First-principles data

| formula | symmetry | system | theory | remark | E_em^vert (e⁻ capture, initial q = -1) [eV] | vertical defect-to-conduction-band transition energy, initial charge -2 [eV] |
|---|---|---|---|---|---|---|
| monoclinic hafnium oxide | P2_1/c | O_i defect, net spin 1 μB at charge -1 and 0 μB at charge -2 | HISS | one charge is never the lowest (negative U); such values missed their lab check | 1.91 | 5.68 |